DFT results

Task: estimate the r2SCAN result for RaBaSe2 (space group R-3m).
Answer: static dielectric constant κ 12.3

Q: What does r2SCAN give for CsBrF2 (space group Pnnm) (remark: without LO-TO splitting)?
A: The highest-frequency Γ mode without LO–TO splitting is 449 cm-1.

Q: What does HSE06 give for NbTaHfC3 (space group Imm2) (-0.5% [100] uniaxial strain)?
A: The calculated bandgap is 0.00 eV.

Task: estimate the mBJ result for CdHe2HfF6 (space group Fm-3m) (remark: doubtful).
Answer: directional harmonic mean hole mass ⟨1/mh*⟩⁻¹ 1.111 mₑ

Q: What does LDA give for AlCoMn (space group P4/nmm)?
A: The net magnetic moment μ is 0.46 Bohr magnetons per atom.

Q: What does WC give for HgMnMg2Te4 (space group P3m1) (remark: not the ground state)?
A: The net magnetic moment μ is 0.62 Bohr magnetons per atom.

Task: estimate the DD-PBE0 result for ordered Hf0.5Ti1.5SiC3 (space group P3m1).
Answer: calculated bandgap 1.12 eV

Task: estimate the HSE06 result for Ni5Ti (space group Cmmm) (remark: without LO-TO splitting).
Answer: highest-frequency Γ mode without LO–TO splitting 277 cm-1